Computed values

With r²SCAN, we obtain for the (010) surface of Sn3GeSi2 (Cm) (6.4 Å film, hydrogen-capped) a surface energy referenced to the bulk and molecular H2 of 0.281 J m-2.